First-principles data

compound & case & functional & remark & lattice constant a [Å] & lattice constant b [Å] & lattice constant c [Å] & volume per formula unit [Å³] & mean bond angle at the anions that join octahedra [degrees] \\
\hline
perovskite-structured BaTiO3 & film orientation (001), biaxial strain +3%, space group Amm2 (No. 38), pseudocubic frame with a ≤ b & LDA & not checked against measurements & 4.066 & 4.066 & 3.856 & 63.77 & 170.7 \\